Computed values

nitrogen substituting for oxygen in amorphous gallium zinc oxide with Ga:Zn = 1:5, oxygen position formerly bound to gallium (1.81 Å) and zinc (1.86, 1.92 Å), electron chemical potential at the CBM, atomic references ½N2 and ½O2 / hybrid DFT (HSE06) (remark: a learned potential made the glass; not checked against measurements, and a related check on crystals missed; one site in one model; includes a lasting rearrangement of the glass) / ΔEf (charge +1): 4.93 eV